First-principles data

With r2SCAN+U shifted to the HSE06 gap, we obtain for Sr2UZrO6 (P21/c) a static refractive index n(0) of 2.00, an electronic dielectric constant of 4.00, a 589 nm refractive index of 2.05, a long-wavelength birefringence of 0.011, a double refraction for 589 nm light of 0.015 and a νd of 23.
Calculations on EuCoOS (P63mc) with r2SCAN meta-GGA yield a net magnetization of 1.00 Bohr magnetons per atom.